Simulation summary

Within vdW-DF-C09, a (010)-oriented surface of Na2CrF4 in P21/c, #14 (4.7 Å thin film) is found to have a net spin moment of 0.57 μ_B/atom.

Within HSE, a (100)-oriented surface of Fe2TlSe2 in I4/mmm, #139 (7.2 Å thin film) is found to have a net spin moment of 1.40 μ_B/atom.

Within GGA-PBEsol, a film, in (10-10) orientation, of Sc2FeCo3 (thickness ≈ 8 Å, indices referred to the ordered cell, Zr substituted for the outermost Sc) is found to have a net spin moment of 0.67 μ_B/atom.

Within HSE, WMo2Co2 in I4mm is found to have a net spin moment of 0.43 μ_B/atom.

Within LDA, the (10-10) surface of Mn2Ge in P63/mmc (3.6 Å film) is found to have a net spin moment of 2.04 μ_B/atom.

The (110) surface of Fe2CoAl in F-43m (8.0 Å film) was studied in optB88-vdW, where its net spin moment equals 1.37 μ_B/atom.

A (110)-oriented surface of V3Se4 in C2/m, #12 (6.4 Å thin film) was studied in GGA-PBEsol (remark: not the ground state), where its net spin moment equals 0.39 μ_B/atom.

A (11-20)-oriented surface of YFeGe2 in R-3m, #166 (6.0 Å thin film) was studied in HSE (remark: not the ground state), where its net spin moment equals 0.60 μ_B/atom.

Within HSE, VNbO4 in Pbcn, #60 is found to have a net spin moment of 0.33 μ_B/atom.

A 2D form of MnS2 in R-3m, #166 (1-layer-thick film) was studied in rMS-RPBEl, where its net spin moment equals 0.99 μ_B/atom.

The (010) surface of Ca2ScOsO6 in P21/c (11.2 Å film) was studied in HISS (remark: not the ground state), where its net spin moment equals 0.30 μ_B/atom.

A (010)-oriented surface of SmOF in Pnma, #62 (3.7 Å thin film) was studied in r²SCAN, where its net spin moment equals 1.67 μ_B/atom.